With r2SCAN+rVV10, we obtain for O₆Pb₂SnTi (space group Pmm2) (remark: doubtful: it includes the strain energy of another functional's geometry) a heat of formation of -2.11 eV per atom.

Calculations on N₂NbV (space group P3m1) with PBE (remark: without LO-TO splitting) yield a highest phonon wavenumber at q = 0 (without LO–TO splitting) of 621 cm^-1.

With LDA, we obtain for Ga₄S₂SeTe (space group P3m1) (+1.6% biaxial strain in the (0001) plane) an energy relative to the unstrained structure of 4.176 meV/atom and an avg. in-plane stress (+ = tension) of 1.707 GPa.

With r2SCAN, we obtain for a 2D sheet of InSbTe₃ (-1.5% biaxial strain in its plane) (remark: doubtful: the gap is so narrow that the bands may be crossed or inverted) a calculated band gap E_g of 0.09 eV.

Calculations on HfO₆Pb₂Ti (space group Fm3̄m) with r2SCANh yield a calculated band gap E_g of 3.62 eV.

With PBE, we obtain for NbAs (space group I41md) a lowest optical-branch frequency at the BZ center (negative for an imaginary mode) of 140.6 cm^-1.

With PET-OMAD-S (machine-learned potential), we obtain for CdHgSe₄Zn₂ (space group P3m1) a heat of formation of -0.50 eV per atom.

Calculations on NbO₄Sb (space group P2₁/c) with SevenNet-0 (machine-learned potential) yield a relative energy vs. the Cmmm polymorph of -154.3 meV/atom.